Calculated properties

## orthorhombic ordered CaS0.25Se0.75 (Cmmm, no. 65), ε_biax = -3.6% in the (001) plane, all other strains zero
PBEsol results
static dielectric constant ε0: 11.0

## hexagonal La2LuO6Sc (P-6m2, no. 187)
r²SCAN results
static dielectric constant ε0: 17.1